First-principles data

When the (10$\bar{1}$1) surface plane of VMo$_{6}$ (R$\bar{3}$m, rhombohedral) (film 11.2 angstroms in thickness) is calculated with PBEsol, the γ$_{surf}$ is 3.45 J/m². When the (001) surface plane of rocksalt gadolinium monobismuthide (film 15.7 angstroms in thickness) is calculated with WC (remark: doubtful: it includes the strain energy of another functional's geometry), the γ$_{surf}$ is 0.58 J/m². When the (110) surface of Ba2V2O7 (C2/m) (12.3 Å film) is calculated with HSE06 (remark: doubtful: the cells may differ in a second way, such as a distortion that only some of them made, so their differences needn't come from the stated change), the γ$_{surf}$ is 0.38 J/m². We ran LDA on the (100) surface plane of BaMgAuGa$_{2}$ (Imm2, orthorhombic) (film 8.9 angstroms in thickness) (remark: doubtful: it includes the strain energy of another functional's geometry) and found that its γ$_{surf}$ is 0.95 J/m². When the (010) surface plane of Ti$_{2}$V$_{2}$C$_{3}$ (C2/m, monoclinic) (film 6.0 angstroms in thickness) is calculated with HSE06 (remark: doubtful: it includes the strain energy of another functional's geometry), the γ$_{surf}$ is 3.49 J/m². We ran PBEsol on the (10$\bar{1}$0) surface plane of In$_{2}$AlAs$_{3}$ (P$\bar{3}$m1, trigonal) (film 10.2 angstroms in thickness) and found that its γ$_{surf}$ is 0.65 J/m². We ran BLYP on the (110) surface of Y2PdGe (P21/m) (10.0 Å film) (remark: doubtful: it includes the strain energy of another functional's geometry) and found that its γ$_{surf}$ is 1.21 J/m². We ran PET-OMat-S (machine-learned potential) on the (110) surface plane of MnFe$_{3}$Ni (I4mm, tetragonal) (film 5.9 angstroms in thickness) and found that its γ$_{surf}$ is 2.28 J/m². We ran LDA on the (110) surface plane of SrV$_{3}$O$_{8}$ (C2/m, monoclinic) (film 4.7 angstroms in thickness) (remark: doubtful: it includes the strain energy of another functional's geometry) and found that its γ$_{surf}$ is 0.57 J/m². When the (010) surface of Cu2InSe2S (Cc) (17.6 Å film) is calculated with PBEsol, the γ$_{surf}$ is 0.52 J/m². We ran BEEF-vdW on the (11$\bar{2}$0) surface plane of Ta$_{2}$RuCoSi$_{2}$ (R$\bar{3}$m, rhombohedral) (film 3.9 angstroms in thickness) (remark: doubtful: it includes the strain energy of another functional's geometry) and found that its γ$_{surf}$ is 1.97 J/m². When the (10-11) surface of Co2Pd3 (R-3m) (9.2 Å film) is calculated with r2SCAN, the γ$_{surf}$ is 1.78 J/m².